DFT results

DFT-r2SCAN run on tetragonal As₄Cu₄GeSi₃Zr₄ [I-42m, tetragonal] finished: energy of mixing ΔE_mix (reference states: ZrCuGeAs and ZrCuSiAs, both in space group P4/nmm) = 1.327 meV atom⁻¹
DFT-PBEsol run on tetragonal As₄Cu₄Ge₃SiZr₄ [I-42m, tetragonal] finished: energy of mixing ΔE_mix (reference states: ZrCuGeAs and ZrCuSiAs, both in space group P4/nmm) = 1.884 meV atom⁻¹